First-principles data

formula; space group; theory; result
monoclinic Ga2InAsS3; Cm, no. 8; HSE06 hybrid DFT; calculated energy band gap 1.54 eV
MAX-phase V2GaC; -; r2SCAN meta-GGA; cell volume per atom 11.8 Å³ per atom